Crystal	Space group	Theory	Remark	Highest zone-center phonon frequency [cm⁻¹]
Heusler Pd2YSb	-	DFT-r2SCAN	has imaginary modes; without LO-TO splitting	160
anti-Ruddlesden–Popper Ca4As2O	I4/mmm	DFT-r2SCAN	without LO-TO splitting	429